Simulation summary

DFT (r2SCAN) run on LiFe4S5 in P2/c, #13 finished: volume = 19.9 Å³ per atom